monoclinic P21/c Hf0.5Zr0.5O2 doped with 12.5% Ce on the cation sites, clamped to the polar phase's (111) plane at +2% biaxial strain, in its own lowest orientation, one quasi-random Hf14Zr14Ce4O64 cell / r2SCAN+rVV10 / Bader charge of Ce (average): 2.40 e / Bader charge of Hf (average): 2.72 e / Bader charge of Zr (average): 2.68 e / Bader charge of O (average): -1.33 e
Ce-alloyed polar Pca2₁ ZrO2 with Ce on 6.25% of cation sites, (001) film at -1% biaxial strain, one quasi-random Zr30Ce2O64 cell / r2SCAN+rVV10 / Bader charge of Ce (average): 2.41 e / Bader charge of Zr (average): 2.69 e / Bader charge of O (average): -1.34 e